First-principles data

We ran DFT-LDA on wurtzite Ga0.75Sc0.25N doped with 50% Al on the cation sites (stress-free, one quasi-random Al24Sc12Ga12N48 cell, lowest unconstrained path found for polarization reversal in 48 formula units) (remark: not checked against measurements) and found that its ΔE_sw (switching barrier) is 79.1 meV per formula unit.
When the reaction CH3C(O)CHC(CH2)O* → CH3C(CH)O* + CH2CO* on Si-terminated MnP-type RhSi(011) (axes b < a < c) is calculated with harmonic transition-state theory on optB88-vdW//rev-vdW-DF2 (remark: the same calculation in rev-vdW-DF2 missed its lab check on barriers), the log10 of the forward rate coefficient in s⁻¹ at 200 °C is -1.3, the log10 of the forward rate coefficient in s⁻¹ at 300 °C is 1.2, the log10 of the forward rate coefficient in s⁻¹ at 400 °C is 2.9 and the base-10 logarithm of the per-site reverse rate constant in s⁻¹ at 300 °C and unit coverages is 6.0.
When a Cl atom (bonded to B; accepting an H bond from O) of intact adsorbed BCl3 on hydroxylated monoclinic HfO2(-111) surface (2.3 terminal OH/nm², 2.3 bridging OH/nm²) (coverage 0.76 per nm²) is calculated with r2SCAN on r2SCAN+rVV10 geometries (remark: a bond of the surface opens), the Cl Bader charge (ground state) is -0.72 e, the q_Bader(Cl) with the core hole (hole charge included) is 0.04 e and the adsorbate Bader electron gain in the core-hole state (overstates charge transfer) is 0.15.
We ran r2SCAN+rVV10 on the reaction SiCl2* → SiCl* + Cl* (decomposition of an adsorbed fragment; the group's Cl moves to a surface Si atom that is two bonds from its site) bridging the two atoms of one dimer (Si and Si) on otherwise unpassivated Si(001)-(2×1) (2.36 nm² cell) (remark: a state with two lone dangling bonds may have a lower, spin-polarized form) and found that its Cl-Si bond length of the newly formed bond in the product is 2.08 Å.